Computed values

r²SCAN+rVV10 run on galena (PbS) in Fm-3m, #225, Ag_Pb finished: net atomic charge of Ag from Bader analysis, defect charge state -1 = 0.42 e
r2SCAN run on MgZn7Se8 in F-43m, interstitial Ag, an ordered alloy finished: net atomic charge of Ag from Bader analysis, defect charge state +1 = 0.32 e